Computed values

According to DFT-r2SCAN, HgCaSe2 in R-3m has a mass per unit volume of 6.551 g/cc, a mean NN distance of 2.920 angstrom, an a-axis lattice constant of 4.197 angstrom, a unit-cell parameter c of 19.87 angstrom and a mean bond length between the Hg site and its 6 nearest neighbours of 2.904 angstrom. According to DFT (LDA), Li2MgSiTe4 in I-42m (+1% uniaxial strain along [100]) has a theoretical direct band gap of 1.541 eV. According to BEEF-vdW, Hf2SnAs3 in P-4m2 has a volume per atom of 21 Å³/atom. According to DFT-PBEsol, Sc3Cd3As3SeS2 in Cm (remark: doubtful: it relaxed to a cell whose proportions differ from the given one's by over 8%) has a volume per atom of 27 Å³/atom. At the PET-OMat-S (machine-learned potential) level, Al2Ga4P5Sb in P3m1 shows a bulk modulus K of 69 GPa. At the DFT-PBEsol level, PdPtMg2 in I4/mmm shows a formation energy of -0.8 eV per atom. At the DFT-HSE06 level, SnRh2Ti in Fmmm shows a DOS within ~0.4 eV of EF of 0.246 states/eV per atom. At the DFT-PBEsol level, Al4PtIr in C2/m (remark: without LO-TO splitting) shows a top zone-centre optical mode of 431 1/cm. According to DFT-r2SCAN, OsLiCl6 in P-1 has a bulk modulus K of 18 GPa. At the DD-RSH-CAM level, CdSiN2 in I-42d shows a theoretical band gap of 3.4 eV. At the optB86b-vdW level, VMoTe4 in P-6m2 shows a net magnetic moment μ of 0.1 Bohr magnetons per atom. According to DFT-PBEsol, Al5N2P2As in Imm2 has an ε(0) of 13.